Computed values

Calculations on the gas-phase reaction SnEt4 + HF → SnEt3F + C2H6 with transition-state theory on r2SCAN-D4//PBE0-D3(BJ) (remark: not checked against measurements; the barrier from the reactants' complex may be much higher) yield a log10 k_eff (s⁻¹) per molecule at 100 Pa co-reactant pressure and 200 °C of -3.6, a log10 k_eff (s⁻¹) per molecule at 100 Pa co-reactant pressure and 300 °C of -2.4 and a log10 k_eff (s⁻¹) per molecule at 100 Pa co-reactant pressure and 400 °C of -1.6. With transition-state theory on ωB97M-V//PBE0-D3(BJ), we obtain for the gas-phase reaction Ru(acac)3 + NH3 → Ru(NH2)(acac)2 + Hacac (acac: acetylacetonato) (remark: not checked against measurements; the saddle lies below the separated products; a lower saddle may have been missed; the barrier from the reactants' complex may be much higher) a log10 k_eff (s⁻¹) per molecule at 100 Pa co-reactant pressure and 200 °C of -9.2, a log10 k_eff (s⁻¹) per molecule at 100 Pa co-reactant pressure and 300 °C of -7.2 and a log10 k_eff (s⁻¹) per molecule at 100 Pa co-reactant pressure and 400 °C of -5.7. Calculations on the gas-phase reaction Zr(OiPr)4 + HF → ZrF(OiPr)3 + iPrOH with transition-state theory on r2SCAN-D4//PBE0-D3(BJ) (remark: not checked against measurements; the saddle lies below the separated products; the reactants first form a complex; the barrier from the reactants' complex may be much higher; at the collision or kT/h limit) yield a log10 k_eff (s⁻¹) per molecule at 100 Pa co-reactant pressure and 200 °C of 6.9. With transition-state theory on ωB97M(2)//ωB97M-V, we obtain for the gas-phase reaction Fe(acac)2 + H2O → Fe(OH)(acac) + Hacac (acac: acetylacetonato) (remark: not checked against measurements; the saddle lies below the separated products; the barrier from the reactants' complex may be much higher) a log10 k_eff (s⁻¹) per molecule at 100 Pa co-reactant pressure and 200 °C of -1.2, a log10 k_eff (s⁻¹) per molecule at 100 Pa co-reactant pressure and 300 °C of 0.8 and a log10 k_eff (s⁻¹) per molecule at 100 Pa co-reactant pressure and 400 °C of 1.1. Calculations on the gas-phase reaction AlMe2Cl + HF → AlMe2F + HCl with transition-state theory on ωB97M-V//PBE0-D3(BJ) (remark: not checked against measurements; the saddle lies below the separated products; the reactants first form a complex; the barrier from the reactants' complex may be much higher) yield a log10 k_eff (s⁻¹) per molecule at 100 Pa co-reactant pressure and 200 °C of 6.5, a log10 k_eff (s⁻¹) per molecule at 100 Pa co-reactant pressure and 300 °C of 5.8 and a log10 k_eff (s⁻¹) per molecule at 100 Pa co-reactant pressure and 400 °C of 5.3. Calculations on the gas-phase reaction Ti(OiPr)4 + NH3 → Ti(NH2)(OiPr)3 + iPrOH with transition-state theory on ωB97M(2)//PBE0-D3(BJ) (remark: not checked against measurements; the saddle lies below the separated products; the barrier from the reactants' complex may be much higher) yield a log10 k_eff (s⁻¹) per molecule at 100 Pa co-reactant pressure and 200 °C of -4.3, a log10 k_eff (s⁻¹) per molecule at 100 Pa co-reactant pressure and 300 °C of -3.1 and a log10 k_eff (s⁻¹) per molecule at 100 Pa co-reactant pressure and 400 °C of -2.3. Calculations on the gas-phase reaction Se(OtBu)2 + H2O → Se(OH)(OtBu) + tBuOH with transition-state theory on ωB97M-V//PBE0-D3(BJ) (remark: not checked against measurements; the barrier from the reactants' complex may be much higher) yield a log10 k_eff (s⁻¹) per molecule at 100 Pa co-reactant pressure and 200 °C of -12.7, a log10 k_eff (s⁻¹) per molecule at 100 Pa co-reactant pressure and 300 °C of -10.1 and a log10 k_eff (s⁻¹) per molecule at 100 Pa co-reactant pressure and 400 °C of -8.2. Calculations on the gas-phase reaction La(iPr-fmd)3 + H2O → La(OH)(iPr-fmd)2 + HiPr-fmd (iPr-fmd: N,N'-diisopropylformamidinato) with transition-state theory on PBE0-D3(BJ) (remark: not checked against measurements; the saddle lies below the separated products; the reactants first form a complex; the barrier from the reactants' complex may be much higher) yield a log10 k_eff (s⁻¹) per molecule at 100 Pa co-reactant pressure and 400 °C of 6.4. With transition-state theory on ωB97M(2)//PBE0-D3(BJ), we obtain for the gas-phase reaction Nb(NEtMe)5 + NH3 → Nb(NH2)(NEtMe)4 + HNEtMe (remark: not checked against measurements; the barrier from the reactants' complex may be much higher) a log10 k_eff (s⁻¹) per molecule at 100 Pa co-reactant pressure and 200 °C of -2.1, a log10 k_eff (s⁻¹) per molecule at 100 Pa co-reactant pressure and 300 °C of -1.4 and a log10 k_eff (s⁻¹) per molecule at 100 Pa co-reactant pressure and 400 °C of -0.9. With transition-state theory on ωB97M-V//PBE0-D3(BJ), we obtain for the gas-phase reaction La(OiPr)3 + H2O → La(OH)(OiPr)2 + iPrOH (remark: not checked against measurements; the saddle lies below the separated products; the reactants first form a complex; the barrier from the reactants' complex may be much higher; at the collision or kT/h limit) a log10 k_eff (s⁻¹) per molecule at 100 Pa co-reactant pressure and 400 °C of 6.9. Calculations on the gas-phase reaction Zn(OiPr)2 + HF → ZnF(OiPr) + iPrOH with transition-state theory on PBE0-D3(BJ) (remark: not checked against measurements; the saddle lies below the separated products; the reactants first form a complex; the barrier from the reactants' complex may be much higher; at the collision or kT/h limit) yield a log10 k_eff (s⁻¹) per molecule at 100 Pa co-reactant pressure and 300 °C of 6.9. Calculations on the gas-phase reaction Ir(Me-amd)(chd) + NH3 → Ir(NH2)(chd) + HMe-amd (Me-amd: N,N'-dimethylacetamidinato, chd: 1,3-cyclohexadiene) with transition-state theory on ωB97M(2)//PBE0-D3(BJ) (remark: not checked against measurements; the saddle lies below the separated products; the reactants first form a complex; the barrier from the reactants' complex may be much higher) yield a log10 k_eff (s⁻¹) per molecule at 100 Pa co-reactant pressure and 200 °C of -1.9, a log10 k_eff (s⁻¹) per molecule at 100 Pa co-reactant pressure and 300 °C of 0.0 and a log10 k_eff (s⁻¹) per molecule at 100 Pa co-reactant pressure and 400 °C of 1.4. With transition-state theory on ωB97M(2)//PBE0-D3(BJ), we obtain for the gas-phase reaction TiCl4 + NH3 → TiCl3(NH2) + HCl (remark: not checked against measurements; the barrier from the reactants' complex may be much higher) a log10 k_eff (s⁻¹) per molecule at 100 Pa co-reactant pressure and 200 °C of -6.5, a log10 k_eff (s⁻¹) per molecule at 100 Pa co-reactant pressure and 300 °C of -4.8 and a log10 k_eff (s⁻¹) per molecule at 100 Pa co-reactant pressure and 400 °C of -3.5. Calculations on the gas-phase reaction Co(dmap)3 + H2O → Co(OH)(dmap)2 + Hdmap (dmap: 1-dimethylamino-2-propoxo) with transition-state theory on PBE0-D3(BJ) (remark: not checked against measurements; a ground state's spin is unsure; the barrier from the reactants' complex may be much higher) yield a log10 k_eff (s⁻¹) per molecule at 100 Pa co-reactant pressure and 200 °C of 0.6, a log10 k_eff (s⁻¹) per molecule at 100 Pa co-reactant pressure and 300 °C of 0.8 and a log10 k_eff (s⁻¹) per molecule at 100 Pa co-reactant pressure and 400 °C of 1.0. With transition-state theory on CCSD(T)//PBE0-D3(BJ), we obtain for the gas-phase reaction Si3H8 + HF → SiH(SiH3)2F + H2 (remark: not checked against measurements; the barrier from the reactants' complex may be much higher) a log10 k_eff (s⁻¹) per molecule at 100 Pa co-reactant pressure and 200 °C of -12.9, a log10 k_eff (s⁻¹) per molecule at 100 Pa co-reactant pressure and 300 °C of -10.1 and a log10 k_eff (s⁻¹) per molecule at 100 Pa co-reactant pressure and 400 °C of -8.2. With transition-state theory on CCSD(T)//PBE0-D3(BJ), we obtain for the gas-phase reaction TiBr4 + H2 → TiHBr3 + HBr (remark: not checked against measurements) a log10 k_eff (s⁻¹) per molecule at 100 Pa co-reactant pressure and 200 °C of -14.7, a log10 k_eff (s⁻¹) per molecule at 100 Pa co-reactant pressure and 300 °C of -11.3 and a log10 k_eff (s⁻¹) per molecule at 100 Pa co-reactant pressure and 400 °C of -8.9. Calculations on the gas-phase reaction Mg(NEtMe)2 + NH3 → Mg(NH2)(NEtMe) + HNEtMe with transition-state theory on ωB97M-V//PBE0-D3(BJ) (remark: not checked against measurements; the saddle lies below the separated products; the reactants first form a complex; the barrier from the reactants' complex may be much higher) yield a log10 k_eff (s⁻¹) per molecule at 100 Pa co-reactant pressure and 300 °C of 6.7 and a log10 k_eff (s⁻¹) per molecule at 100 Pa co-reactant pressure and 400 °C of 6.1. With transition-state theory on PBE0-D3(BJ)//ωB97M-V, we obtain for the gas-phase reaction SbI3 + NH3 → SbI2(NH2) + HI (remark: not checked against measurements; the saddle lies below the separated products; the barrier from the reactants' complex may be much higher) a log10 k_eff (s⁻¹) per molecule at 100 Pa co-reactant pressure and 200 °C of -4.5, a log10 k_eff (s⁻¹) per molecule at 100 Pa co-reactant pressure and 300 °C of -3.2 and a log10 k_eff (s⁻¹) per molecule at 100 Pa co-reactant pressure and 400 °C of -2.3. With transition-state theory on PBE0-D3(BJ), we obtain for the gas-phase reaction Hf(NEtMe)4 + HF → HfF(NEtMe)3 + HNEtMe (remark: not checked against measurements; the reactants first form a complex; a lower saddle may have been missed; the barrier from the reactants' complex may be much higher) a log10 k_eff (s⁻¹) per molecule at 100 Pa co-reactant pressure and 300 °C of 6.6 and a log10 k_eff (s⁻¹) per molecule at 100 Pa co-reactant pressure and 400 °C of 5.9. Calculations on the gas-phase reaction Y(Me-amd)3 + H2O → Y(OH)(Me-amd)2 + HMe-amd (Me-amd: N,N'-dimethylacetamidinato) with transition-state theory on ωB97M-V//PBE0-D3(BJ) (remark: not checked against measurements; the saddle lies below the separated products; the reactants first form a complex; the barrier from the reactants' complex may be much higher) yield a log10 k_eff (s⁻¹) per molecule at 100 Pa co-reactant pressure and 200 °C of 6.7, a log10 k_eff (s⁻¹) per molecule at 100 Pa co-reactant pressure and 300 °C of 6.5 and a log10 k_eff (s⁻¹) per molecule at 100 Pa co-reactant pressure and 400 °C of 5.8. With transition-state theory on ωB97M-V//PBE0-D3(BJ), we obtain for the gas-phase reaction Zn(dmap)2 + H2O → Zn(OH)(dmap) + Hdmap (dmap: 1-dimethylamino-2-propoxo) (remark: not checked against measurements; the saddle lies below the separated products; the reactants first form a complex; the barrier from the reactants' complex may be much higher) a log10 k_eff (s⁻¹) per molecule at 100 Pa co-reactant pressure and 200 °C of 4.6, a log10 k_eff (s⁻¹) per molecule at 100 Pa co-reactant pressure and 300 °C of 4.4 and a log10 k_eff (s⁻¹) per molecule at 100 Pa co-reactant pressure and 400 °C of 4.1. With transition-state theory on r2SCAN-D4//PBE0-D3(BJ), we obtain for the gas-phase reaction Rh(allyl)(cod) + NH3 → Rh(NH2)(cod) + propene (cod: 1,5-cyclooctadiene) (remark: not checked against measurements; the saddle lies below the separated products; the barrier from the reactants' complex may be much higher) a log10 k_eff (s⁻¹) per molecule at 100 Pa co-reactant pressure and 200 °C of -4.0, a log10 k_eff (s⁻¹) per molecule at 100 Pa co-reactant pressure and 300 °C of -2.9 and a log10 k_eff (s⁻¹) per molecule at 100 Pa co-reactant pressure and 400 °C of -2.2. Calculations on the gas-phase reaction Rh(thd)(CO)2 + H2 → RhH(CO)2 + Hthd (thd: 2,2,6,6-tetramethyl-3,5-heptanedionato) with transition-state theory on CCSD(T)//ωB97M-V (remark: not checked against measurements; the saddle lies below the separated products; oxidative addition wasn't searched) yield a log10 k_eff (s⁻¹) per molecule at 100 Pa co-reactant pressure and 200 °C of -9.4, a log10 k_eff (s⁻¹) per molecule at 100 Pa co-reactant pressure and 300 °C of -6.9 and a log10 k_eff (s⁻¹) per molecule at 100 Pa co-reactant pressure and 400 °C of -5.2. Calculations on the gas-phase reaction NbEt5 + H2O → NbEt4(OH) + C2H6 with transition-state theory on ωB97M(2)//PBE0-D3(BJ) (remark: not checked against measurements; the barrier from the reactants' complex may be much higher) yield a log10 k_eff (s⁻¹) per molecule at 100 Pa co-reactant pressure and 200 °C of -0.6, a log10 k_eff (s⁻¹) per molecule at 100 Pa co-reactant pressure and 300 °C of -0.2 and a log10 k_eff (s⁻¹) per molecule at 100 Pa co-reactant pressure and 400 °C of 0.2.